Q: What does ωB97X-D3(BJ) give for the transition state of the gas-phase protolysis Pt(CH3)2CpI + HI → Pt(CH3)CpI2 + CH4 (singlet path, step 2 of 2)?
A: The Pt–C distance (bond broken in the reaction) is 2.77 Å, the Pt-C Mayer bond order (bond broken by the reaction) is 0.24, the H–I distance (bond broken in the reaction) is 2.90 Å, the H-I Mayer bond order (bond broken by the reaction) is 0.04, the r(Pt–I) for the bond made in the reaction is 3.67 Å and the Pt-I Mayer bond order (bond formed by the reaction) is 0.28.